First-principles data

According to DFT (r2SCAN), the Ni2NpGe2 (100) surface [I4/mmm, no. 139] (8.0 Å thick layer) (remark: not the ground state) has a density of states N(E) averaged over approximately EF ± 0.2 eV of 0.694 states/eV per atom, a spin polarization near the Fermi level of 26.47 % and a largest local magnetic moment (spin contribution) of 3.996 μB.